Simulation summary

formula, system, theory, remark, result
clean GeO2(110) (rutile), 1.43 nm² supercell, r2SCAN+rVV10, sensitive to the slab's thickness, slab VBM vs. vacuum -8.28 eV; conduction band minimum of the slab relative to vacuum -5.98 eV
"partially I-substituted Si(111):H (one H per top Si atom, 7.8 H nm⁻² exchanged for I)", 1.15 nm² supercell, HSE06//r2SCAN+rVV10, r2SCAN+rVV10 missed its lab check on level shifts, slab VBM vs. vacuum -5.00 eV; conduction band minimum of the slab relative to vacuum -3.85 eV
amorphous WO3 with 4.1 OH per nm² (a model of tungsten's native oxide), "inhibitor layer of acetic acid (bound by AcOH + OH* → C2H3O2* + H2O), 1.46 nm² cell, 0.7 molecules per nm²", r2SCAN+rVV10, one patch of a glass that a learned potential made, HOMO level of the slab relative to vacuum -7.61 eV; conduction band minimum of the slab relative to vacuum -5.08 eV
F-terminated amorphous SiO2 (4.1 F nm⁻²), "full inhibitor layer of aniline (bound by aniline + F* → C6H6N* + HF), supercell area 1.45 nm², surface density 3.4 molecules per nm²", r2SCAN+rVV10, one edge is a state of the slab's back; one patch of a glass that a learned potential made; the full layer is unfavourable at 200 °C and 100 Pa; the slab has a lower form; this layer may not form, HOMO level of the slab relative to vacuum -5.19 eV; conduction band minimum of the slab relative to vacuum -1.47 eV
β-Si3N4(0001) with 6.0 F and 6.0 NH per nm², "etch step (*N)2(*NH)SiF + HF(g) + H2O(g) → (*N)2SiF2···*NH2 + H2O(g) (HF adding across the Si-N back bond (to *NH), with H2O as the proton's relay), 1.50 nm² cell", r2SCAN+rVV10, one edge is a state of the slab's back, slab HOMO energy vs. vacuum before the reaction step -6.26 eV; E_LUMO − E_vac of the slab before reaction -1.67 eV; position of the slab's highest occupied electronic level after the step and loss of any gaseous product (vacuum level set to zero) -6.47 eV
amorphous Al2O3 with 7.2 OH per 100 Å² of surface, "full inhibitor layer of benzenethiol (bound by PhSH + OH* → C6H5S* + H2O), supercell area 1.11 nm², surface density 2.7 molecules per nm²", r2SCAN+rVV10, one patch of a glass that a learned potential made; the full layer is unfavourable at 200 °C and 100 Pa; the slab has a lower form, HOMO level of the slab relative to vacuum -5.45 eV; conduction band minimum of the slab relative to vacuum -2.49 eV
clean GaP(110), "reaction Al(CH3)3(g) → Al(CH3)2* + CH3* (dissociative adsorption; Al(CH3)2 goes to the P atom and CH3 to the Ga atom) at two bonded surface atoms (bare Ga and bare P), 1.25 nm² cell", r2SCAN+rVV10, "its k-points omit Γ, so the gap may be too wide", slab HOMO energy vs. vacuum before reaction -5.79 eV; vacuum-referenced LUMO level of the slab prior to the reaction -3.92 eV
Si0.5Ge0.5(100)-2×1 with one H saturating the dangling bond of each dimer atom, "etch step (*Ge)(*GeH)(*Si)SiF + HF(g) + H2O(g) → (*GeH)(*Si)SiF2 + *GeH + H2O(g) (HF breaking the Si-Ge back bond, with H2O as the proton's relay), Si site with initial bond lengths Si–F 1.61 Å, Si–Si 2.36 Å, Si–Ge 2.39 and 2.46 Å, cleavage of the 2.39 Å bond, 1.22 nm² surface cell", r2SCAN+rVV10, "its k-points omit Γ, so the gap may be too wide; one random arrangement of the alloy", "slab HOMO energy vs. vacuum before the reaction step -5.23 eV; E_LUMO − E_vac of the slab before reaction -3.60 eV; position of the slab's highest occupied electronic level after the step and loss of any gaseous product (vacuum level set to zero) -5.38 eV; bottom of the slab's unoccupied states relative to vacuum at the end of the step, with any evolved gas removed -3.61 eV"